Q: What does PBEsol on HSE06 geometries give for the point defect Au_Hf in monoclinic HfO2 [P21/c, #14] (charge +2, spin 1/2, about C1 symmetry, nucleus: Hf with 7 O at 2.02 to 2.24 Å, 2.15 Å from the atom with the most spin) (remark: the isotropic part lacks core polarization)?
A: The isotropic hyperfine coupling constant of ¹⁷⁷Hf is -13.2 MHz and the ¹⁷⁷Hf dipolar HFC A_dip (A∥ = A_iso + 2A_dip) is -0.47 MHz.

Q: What does HSE06 hybrid DFT give for W on Mo's site in 2H-MoS2 [P63/mmc] (remark: a further charge may be stable)?
A: The only stable charge state q is 0.00 e.

Q: What does r2SCAN+rVV10 give for the reaction [C5HF6O2]* + Mo(CO)6 → [C5HF6O2]Mo(CO)5* + CO at a full inhibitor layer of hexafluoroacetylacetone (enol) (bound by Hhfac → C5HO2F6* + ½ H2; 2.0 per nm²) on clean W(110) (1.48 nm² of surface per supercell) (remark: not checked against measurements)?
A: The reaction energy before product desorption, relative to the separated reactants is -0.77 eV.

Q: What does HSE06 hybrid DFT give for the (Ga_Zn–N_O) defect complex in ZnGaInO4 [P2/m, #10] (chemically ordered cations, lowest-energy relaxed structure in each charge state) (remark: the supercell may bias an open shell's anisotropy; not checked against measurements)?
A: The ΔEf (q = +1, EF = E_VBM) at a hydrostatic volume change ΔV/V0 = -1.5% is 46 meV, the ΔEf (q = +1, EF = E_VBM) at a hydrostatic volume change ΔV/V0 = +1.5% is -46 meV, the ΔE_form (-2% biaxial strain, (001) plane, q = +1, EF at VBM) is -190 meV, the ΔE_form (+2% biaxial strain, (001) plane, q = +1, EF at VBM) is 183 meV, the formation energy relative to the unstrained crystal at -1% strain under [100] uniaxial stress, charge +1, Fermi energy at the valence band edge is -29 meV and the formation energy relative to the unstrained crystal at +1% strain under [100] uniaxial stress, charge +1, Fermi energy at the valence band edge is 29 meV.